Calculated properties

NiAs2S4 [C2/m]
functional: r2SCAN+rVV10
density: 3.83 g/cm³
energy above competing phases: 45 meV/atom
cohesive energy: 3.58 eV/atom

Cs5Pt4In [I-4]
functional: HSE06 hybrid DFT
theoretical band gap: 0.7 eV

orthorhombic MoInMgO₄ [No. 74]
functional: r2SCAN+U
energy of formation: -2.2 eV per atom

monoclinic PtSrSe₂ [No. 14]
functional: r2SCAN meta-GGA
net moment: 0.0 μB per atom

tetragonal Co₂ThSi₂ [No. 139]
functional: DFT (PBEsol)
bulk modulus: 166 GPa

orthorhombic ordered Bi₂Te₀.₅S₂.₅ [No. 26]
functional: r2SCAN+rVV10
density: 6.67 g/cm³
energy above competing phases: 25 meV/atom
cohesive energy: 3.21 eV/atom

cubic InMgLuLa [No. 216]
functional: r2SCAN meta-GGA
volume: 28 Å³ per atom

orthorhombic TiMgLuH₇ [No. 20]
functional: r2SCAN+rVV10
energy of formation: -0.3 eV per atom